Calculated properties

r2SCAN meta-GGA run on Sc2MgRu (P4/mmm) finished: ρ(300 K) for 8 nm × 8 nm wire from r2SCAN = 14.6 uOhm cm
r2SCAN meta-GGA run on LiNOSi (P3m1, no. 156) finished: E_f = -1.94 eV per atom
the Bethe-Salpeter equation (on r²SCAN's bands) run on BeFHO (Pmn2₁, no. 31), gap: G0W0 finished: BSE binding energy of the lowest singlet exciton = 1.524 eV, E(first bright exciton) − E(S1) = 0.000 meV, total oscillator strength of the first bright excitonic transition = 0.69 per nm³, exciton singlet–triplet splitting = 309.3 meV
r2SCAN meta-GGA run on Bi₂CdHfO₆ (R3, no. 146) finished: density ρ = 9.08 g/cm3, formation energy with respect to competing phases = 44 meV/atom, atomization energy per atom = 4.90 eV per atom
r²SCANh run on KPb₂SbTe₄ (C2/m, no. 12) finished: calculated smallest valence-to-conduction band separation at the same k-point = 1.28 eV, density ρ = 6.29 g/cm3
r²SCAN+U run on Li2VO3 (C2/c) (remark: the magnetic order is undecided) finished: maximum local magnetic moment = 0.73 Bohr magnetons, magnetization = 0.19 T, magnetic energy difference ΔE = E_other − EFM (lowest-energy other order) = 0.0 meV per magnetic atom
HSE06 hybrid DFT run on BiLiSe₂ (R-3m, no. 166) finished: E_f = -0.77 eV per atom
HSE06 hybrid DFT run on CaH₆IrLi (P3m1, no. 156) finished: calculated E_gap = 4.83 eV
r²SCAN+rVV10 run on RbNbSeS2 (Cc) finished: calculated Kane energy at the minimum direct band gap = 0.00 eV
r2SCAN meta-GGA run on B₂Nb₂Zr (P4/mbm, no. 127) finished: E_f = -0.57 eV per atom
r2SCAN meta-GGA run on O₂Sr (I4/mmm, no. 139) finished: high-frequency relative permittivity = 3.10, lowest Γ-point optical vibrational wavenumber = 111 1/cm, maximum phonon frequency ω_max at Γ (with NAC) = 933 1/cm, lowest polar phonon frequency = 170 1/cm, static birefringence Δn(0) = 0.51
optB86b-vdW run on Bi₂PbPo₂Te₂ (R-3m, no. 166) finished: density ρ = 8.71 g/cm3, formation energy with respect to competing phases = -18 meV/atom